First-principles data

B3 AlSb, Hf-on-Al substitution, 1 of 27 replaced by DFT-r2SCAN (remark: doubtful) → substitution energy 1.65 eV
Co$_{3}$Ni(100) surface [Pmmn], 11.9-Å-thick slab by optB88-vdW → magnetic moment 1.40 μB per atom
RuIr$_{4}$(100) surface [I4/m], 6.0-Å-thick slab by DFT-r2SCAN → density of states within about 0.2 eV of the Fermi level 1.354 states/eV per atom
Al$_{3}$P$_{2}$Sb [P3m1], As-on-P substitution (site 1 of 2), 1 of 18 replaced by revTPSS (remark: doubtful: it includes the strain energy of another functional's geometry) → substitution energy 0.17 eV
FrGaP(100) surface [Immm], 5.8-Å-thick slab by DFT-r2SCAN → work function 2.73 eV
Mo$_{3}$FeAl$_{2}$C$_{2}$ [Cm] by DFT-r2SCAN → density of states within about 0.4 eV of the Fermi level 0.551 states/eV per atom
RbCdInCl6 [P312], (11-20) surface, 10.0 Å film by r2SCAN+SOC (remark: doubtful: it includes the strain energy of another functional's geometry) → surface energy 0.21 J/m²
Cu$_{2}$CdSiS$_{2}$Te$_{2}$ [Fmm2] by PET-OMat-S (machine-learned potential) → volume 23.8 Å³ per atom
TiTaMoCo [F-43m], (110) surface, 8.7 Å film by DFT-r2SCAN → mean distance to the nearest neighbour 2.574 Å, distance between the film's outermost nuclei 6.528 Å, shortest distance between two atoms 2.476 Å
ordered Sr$_{1.5}$Ca$_{0.5}$SnO$_{4}$ [Amm2] by TASK → calculated band gap 4.60 eV
Y2Ir6B [Fm-3m] by PET-OMat-S (machine-learned potential) → formation energy -0.66 eV per atom
Sr4Mg3Ag [P4/mmm], (110) surface, 5.7 Å film by HISS (remark: doubtful: it includes the strain energy of another functional's geometry) → surface energy 0.44 J/m²